DFT results

## clean Si(001)-(2×1) surface, reaction PH2C(CH3)3(g) → PHC(CH3)3* + H* (dissociative adsorption) at the two atoms of one dimer (bare Si and bare Si), slab model with a 2.36 nm² lateral cell
transition-state theory on rev-vdW-DF2//r2SCAN+rVV10 results
remark: r2SCAN+rVV10 missed its lab check on barriers
log10 k (s⁻¹) for barrier crossing from the adsorbed state, 400 °C: 8.1
log10 k (s⁻¹) for barrier crossing from the adsorbed state, 600 °C: 9.2
log10 k (s⁻¹) for barrier crossing from the adsorbed state, 800 °C: 10.0
log10 k (s⁻¹) for barrier crossing from the adsorbed state, 1000 °C: 10.5